Computed values

r2SCAN+rVV10 gives a freestanding Hf0.5Zr0.5O2 membrane with (100) faces and 8 cation layers, derived from the tetragonal P42/nmc polymorph (indexed with a = 3.6 Å, b = 3.6 Å, c = 5.2 Å, alternating Hf/Zr layers, coverage of 1 HCl per 37 Å² surface cell on each side) (remark: not checked against measurements; the bare film is only metastable; sensitive to the arrangement of H) an ionisation energy minus that of the adsorbate-free film (taken from the bulk valence band edge, mean of both sides) of 0.93 eV.